DFT results

| Formula | Symmetry | System | Method | Reciprocal of the direction-averaged inverse hole effective mass [mₑ] |
|---|---|---|---|---|
| Al<sub>5</sub>P<sub>2</sub>As<sub>2</sub>Sb | R3m | - | TASK | 0.305 |
| AcFBrI | R3m | atomically thin sheet, 3 layers thick | LDA (VWN) | 0.691 |